Computed values

| crystal | symmetry | case | expt. | theory | remark | m_e* [mₑ] |
|---|---|---|---|---|---|---|
| ordered Cd0.25Hg0.25Zn0.5Te | Cm, no. 8 | - | - | PBE+D3(BJ) | - | 0.04 |
| Li4AgCl5 | Immm | - | - | DFT (PBE) | - | 0.58 |
| Pb2AlBiO6 | Fm-3m, no. 225 | under 12 GPa pressure | - | GLLB-SC | doubtful: the differences between the cells may be largely numerical noise or rounding | 0.35 |
| ordered Hf0.5Zr0.5GeO4 | I-4, no. 82 | - | - | DFT (r2SCAN) | - | 0.95 |
| TiO2 | P42/nmc, no. 137 | constrained to the HfO2 lattice | unstrained TiO2 (anatase, I41/amd): electron mass = 1 m_e (approximate) | PBEsol+U | - | 0.79 |
| cubic RbPbBr3 | Pm-3m | at 4 GPa | - | DFT (PBE) | - | 0.16 |
| PbCd5SeTe5 | P3m1, no. 156 | - | - | DFT-LDA | - | 0.24 |
| WMo2S4Se2 | Cm | -0.75% uniaxial strain along [010] | - | GFN1-xTB (tight binding) | - | 1.00 |
| Ta3N5 | Cmcm | -1.2% biaxial strain in the (001) plane | - | DFT (PBE) | - | 0.39 |
| ordered Hg0.125Zn0.875Se0.125Te0.875 | Pm, no. 6 | +2% [001] uniaxial strain, lateral dimensions fixed | - | DFT (PBE) | - | 0.06 |
| ordered In0.5Al0.5Sb | P3m1, no. 156 | +1% [11-20] uniaxial strain | - | GLLB-SC | - | 0.06 |
| LuScTa2O8 | C2, no. 5 | - | - | DFT (PBE) | doubtful | 1.44 |
| Ge2Sc2Te5 | P-3m1, no. 164 | - | - | DFT (PBE) | - | 0.45 |
| Ga6Al2NP7 | Pm, no. 6 | (100) in-plane biaxial strain of -1.6% | - | DFT (PBE) | - | 0.17 |
| Zn2HfSnO6 | P21/c | +3% biaxial strain in the (010) plane, other dimensions held | - | DFT (PBEsol) | - | 0.25 |
| K6ZnSe4 | P63mc | -1.5% biaxial strain in the (0001) plane | - | DFT (PBE) | - | 0.28 |
| Rb2Ni3S4 | Fmmm, no. 69 | -0.75% [010] uniaxial strain | - | DFT (PBEsol) | - | 1.06 |
| Cs3Cl2Br | Immm | -3.6% uniaxial strain along [100] | - | DFT (PBE) | - | 0.41 |
| GeSi2N4 | Cc, no. 9 | (001) in-plane biaxial strain of -3% | - | GFN1-xTB (tight binding) | - | 0.71 |
| PbCdSe2 | R3m, no. 160 | - | - | GLLB-SC | doubtful | 0.17 |
| GeHf2O6 | C222, no. 21 | - | - | DFT (r2SCAN) | - | 0.62 |
| Al3B2P2As3 | R3m, no. 160 | (11-20) in-plane biaxial strain of -1% | - | DFT (PBE) | doubtful | 0.40 |
| ZrGeO4 | P-4m2, no. 115 | - | - | DFT (PBEsol) | - | 0.26 |
| SnSiO4 | F-43m | - | - | SCAN | - | 0.49 |
| ZrCoBi | F-43m, no. 216 | - | - | DFT (PBE) | - | 1.68 |
| ordered Sc0.5In0.5N | C2/m, no. 12 | (001) in-plane biaxial strain of +2% | - | DFT (PBEsol) | - | 0.16 |
| rutile SnO2 | P42/mnm | - | electron mass = 0.3 m_e (density-of-states) | DFT-LDA | - | 0.17 |
| Pb2SeSO6 | Pm | - | - | DFT (PBEsol) | - | 0.56 |
| Cd4ZnS3Se2 | R3m | +1.6% biaxial strain in the (0001) plane | - | DFT (r2SCAN) | - | 0.13 |
| Sb2SSeTe | R3m | +0.75% biaxial strain in the (0001) plane | - | revPBE+D3(BJ) | - | 0.25 |
| LaAlSc2O6 | P-3m1, no. 164 | - | - | DFT (PBEsol) | doubtful | 0.87 |
| ordered GeS0.5Se0.5 | P21/m, no. 11 | -0.8% [100] uniaxial strain | - | DFT (PBE) | - | 0.24 |